DFT results

r2SCAN meta-GGA gives Ge substituting for P in AlPS4 (I-4) (20% Ge) a net μ_spin per cell of 0.999 μ_B and a max. atomic spin moment ms of 0.094 μ_B.
DFT-LDA gives V6BiSb3 (R3m, No. 160) a ΔEf of -0.05 eV/atom.
DFT (PBEsol) predicts that P substituting for S in a sheet of PtSSe (1 in 12) has an a-axis length of 3.623 Å, a vertical distance between the top and bottom atoms of 2.570 Å, an average bond length at the dopant site (3 nearest neighbors) of 2.342 Å and a per-atom area change ΔA/A0 of 0.451 %.
PBE+D3 predicts that Al2B2N3P (Cm, No. 8) has a density of electronic states g(E) within roughly 0.2 eV on either side of the Fermi level of 0.217 states/eV per atom.
DFT (PBE) predicts that a neutral missing aluminum atom (VAl) (site 1 of 2) in GaAl4As5 (Imm2, No. 44) (30-atom cell) has a mean radial shift ⟨Δr⟩ of the defect's first neighbours (negative if inward) of -0.180 Å and a largest displacement of a host atom of 0.255 Å.
r2SCAN meta-GGA predicts that the (001) surface of germanium-III (8.9 Å film, hydrogen-capped) has a computed Eg^dir of 1.640 eV.
DFT (PBEsol) predicts that the (10-10) surface of CoZnTe2 (P-3m1, No. 164) (3.6 Å film) has a density of electronic states g(E) within roughly 0.2 eV on either side of the Fermi level of 1.173 states/eV per atom.
DFT-LDA predicts that a mercury substitutional on magnesium (HgMg) (site 2 of 2) in magnesium monosulfide (P63mc, No. 186) (1 in 16) has an a-axis length of 3.979 Å, a unit-cell edge length c of 12.90 Å, an average bond length at the dopant site (4 nearest neighbors) of 2.521 Å and a lattice volume change on a per-atom basis of 0.769 %.
DFT (PBE) predicts that NaInF4 (R-3m, No. 166) has a volume of 13.4 Å³/atom.
r²SCAN+rVV10 predicts that a neutral missing tellurium atom (VTe) (next to 3 Cd and 1 Hg) in CdHgTe2 (P3m1, No. 156) (36-atom cell, from the pure elements) (remark: doubtful: it includes the strain energy of another functional's geometry) has a formation energy of 1.87 eV.
DFT (PBEsol) predicts that the (010) surface of TaNbC2 (R-3m) (6.3 Å film) has a work function Φ of 4.19 eV.
DFT (PBEsol) predicts that La2SbBi (R-3m, No. 166) has a density of electronic states g(E) within roughly 0.4 eV on either side of the Fermi level of 0.210 states/eV per atom.
r2SCAN meta-GGA gives a boron substitutional on nitrogen (BN) (site 1 of 2) in Hf4CN3 (Cmmm, No. 65) (16.7% B) an a-axis length of 6.482 Å, a lattice constant b of 9.162 Å, a unit-cell edge length c of 3.240 Å, an average bond length at the dopant site (6 nearest neighbors) of 2.287 Å and a lattice volume change on a per-atom basis of 2.557 %.
RPBE predicts that the (100) surface of Al3P2As (Pmn21, No. 31) (5.9 Å film) has an ionisation energy of 5.42 eV.
r2SCAN meta-GGA predicts that Th2Ga (I4/mcm, No. 140) has a ΔEf of -0.42 eV/atom.
DFT (PBEsol) predicts that a neutral thorium-on-ruthenium antisite (ThRu) in ThRu2 (I41/amd, No. 141) (under +1% of biaxial strain in the (001) plane, 24-atom cell) has a density of electronic states g(E) within roughly 0.4 eV on either side of the Fermi level of 1.048 states/eV per atom.
LDA (VWN) gives a (001) thin film of TiAu2 (about 13 Å thick) (remark: doubtful) a magnetic moment of 0.00 μ_B/atom.
DFT (PBEsol) predicts that the (001) surface of Ta2MoSi6 (C222, No. 21) (19.6 Å film) has a work function Φ of 4.04 eV.
r²SCAN+rVV10 predicts that a phosphorus substitutional on selenium (PSe) (site 7 of 7) in W4Se7Te (P3m1, No. 156) (1 in 21) (remark: doubtful) has a net μ_spin per cell of 0.267 μ_B and a max. atomic spin moment ms of 0.046 μ_B.
DFT (PBEsol) predicts that the (110) surface of HfTiN2 (P4/mmm, No. 123) (6.6 Å film) has a ⟨dNN⟩ of 2.118 Å, a geometric slab thickness excluding atomic radii of 4.541 Å and a min. internuclear distance of 1.992 Å.
r2SCAN meta-GGA predicts that Ga2AlNAs2 (I-4m2) has a computed maximum gap around the Fermi energy of 0.350 eV and a computed gap between the highest occupied and lowest unoccupied levels of 0.350 eV.
r2SCAN meta-GGA gives an ultrathin sheet of TiPt2Te2Se4 (remark: doubtful) an electron effective mass of 0.67 mₑ.
PET-MAD-S 1.6 (machine-learned potential) gives ZrTiGe2Si2 (C2, No. 5) (remark: without LO-TO splitting) a top zone-centre optical mode of 354 cm^-1.
DFT (PBEsol) gives Mg3SbAs (Pmm2, No. 25) a computed electronic band gap of 0.38 eV.